Calculations on CaAg2GeS4 (I-42m) with r2SCAN meta-GGA yield a heat of formation of -0.80 eV/atom. Calculations on Li3BiMg2O6 (Fddd, No. 70) with r2SCAN+rVV10 yield a V/N of 9.8 Å^3/atom. With r2SCAN meta-GGA, we obtain for ScZrMnAl2Si (Cmc21) a B0 of 109 GPa. Calculations on La2C2N (C2/m) with r2SCAN meta-GGA yield a magnetic moment of 0.00 μ_B/atom. With r2SCAN meta-GGA, we obtain for Pt6SnTe (I4mm) a heat of formation of -0.21 eV/atom. With a fit to the RPA's screening (on r2SCAN's bands), we obtain for BaAl2O4 (P63/mcm, No. 193) a range-separation parameter of the model dielectric function of 1.36 Å⁻¹. With HSE06+D3, we obtain for PbMgGa2O4(OH)4 (P-1) a magnetic moment of 0.00 μ_B/atom. Calculations on UVO3(AsO4)(SeO4) (P-1, No. 2) with HSE06 hybrid DFT yield a computed minimum direct energy gap of 3.46 eV and a computed Eg (with SOC) of 3.28 eV. Calculations on BaPb3O4 (P-62c, No. 190) with r2SCAN meta-GGA yield an energy separation between the CBM and the opposite-spin conduction band edge of 0.00 eV, an interband spacing to the next-higher band at the electron band edge of 0.15 eV, a smallest energy separation to the next band among states near the valence band maximum of 0.00 eV, a lowest hole effective mass in any crystal direction of 1.17 m_e, a largest principal effective mass of holes of 1.68 m_e and a splitting between the spin-up and spin-down valence band maxima of 0.00 eV. With r2SCAN+rVV10, we obtain for Ce2MnN3 (Immm) a maximum on-site magnetic moment of 2.55 μB, a magnetisation μ0M of 0.00 T, a Fermi-level spin polarization magnitude of 0.00 % and an energy gain of the FM state over the most stable alternative spin configuration of -124 meV per magnetic atom. Calculations on a (100) slab of Li2Sn3Br8 (C2/m, No. 12) with r2SCAN meta-GGA yield an ionization potential (IP) of 6.47 eV. With HSE06 hybrid DFT, we obtain for Ca4Bi2O (Pnma, No. 62) a computed minimum direct energy gap of 1.15 eV.